Compound & System & Functional & Remark & Result \\
\hline
gas-phase reaction WF5(SMe) → WF5 + SMe & - & CCSD(T)//PBE0-D3(BJ) & not checked against measurements & bond dissociation enthalpy at 298 K 228.1 kJ/mol \\
gas-phase reaction BiCl2(NEt2) → BiCl2 + NEt2 & - & ωB97M(2)//PBE0-D3(BJ) & not checked against measurements & bond dissociation enthalpy at 298 K 196.1 kJ/mol \\
the gas-phase reaction HfCl3(NHtBu) → HfCl3 + NHtBu & - & PBE0-D3(BJ) & not checked against measurements & bond dissociation enthalpy at 298 K 421.1 kJ/mol; ΔS$_{rxn}$ at 298 K and 1 bar 186 J/(mol K) \\
the gas-phase reaction SiH3(SiMe3) → SiH3 + SiMe3 & - & CCSD(T)//PBE0-D3(BJ) & - & bond dissociation enthalpy at 298 K 325.8 kJ/mol \\
the gas-phase reaction AlCl2(NMe2) → AlCl(NMe2) + Cl & - & r2SCAN-D4//PBE0-D3(BJ) & not checked against measurements & bond dissociation enthalpy at 298 K 486.1 kJ/mol \\
gas-phase reaction HfMe(OMe)3 → Hf(OMe)3 + Me & - & ωB97M(2)//PBE0-D3(BJ) & not checked against measurements & bond dissociation enthalpy at 298 K 323.8 kJ/mol \\
gas-phase reaction Si(NMe2)3(iPr-amd) → Si(NMe2)3 + iPr-amd & iPr-amd: N,N'-diisopropylacetamidinato & PBE0-D3(BJ) & not checked against measurements & bond dissociation enthalpy at 298 K 380.8 kJ/mol; ΔS$_{rxn}$ at 298 K and 1 bar 248 J/(mol K) \\
gas-phase reaction GeCl3(NiPr2) → GeCl3 + NiPr2 & - & CCSD(T)//PBE0-D3(BJ) & not checked against measurements & bond dissociation enthalpy at 298 K 308.6 kJ/mol \\
gas-phase reaction Ge(allyl)2 → Ge(allyl) + allyl & - & ωB97M-V//PBE0-D3(BJ) & not checked against measurements & bond dissociation enthalpy at 298 K 201.0 kJ/mol; ΔG (298 K, 1 bar) 149 kJ/mol; ΔG (500 K, 1 bar) 112 kJ/mol; ΔG (700 K, 1 bar) 76 kJ/mol \\
gas-phase reaction ScCp2(OtBu) → ScCp2 + OtBu & - & ωB97M(2)//PBE0-D3(BJ) & not checked against measurements & bond dissociation enthalpy at 298 K 461.0 kJ/mol \\
gas-phase reaction Hf(NMe2)3(hfac) → Hf(NMe2)3 + hfac & hfac: hexafluoroacetylacetonato & ωB97M-V//PBE0-D3(BJ) & not checked against measurements & bond dissociation enthalpy at 298 K 559.1 kJ/mol; ΔG (298 K, 1 bar) 490 kJ/mol; ΔG (500 K, 1 bar) 442 kJ/mol; ΔG (700 K, 1 bar) 395 kJ/mol \\
gas-phase reaction MoCl4(OH) → MoCl3(OH) + Cl & - & PBE0-D3(BJ) & - & bond dissociation enthalpy at 298 K 217.0 kJ/mol; ΔS$_{rxn}$ at 298 K and 1 bar 142 J/(mol K) \\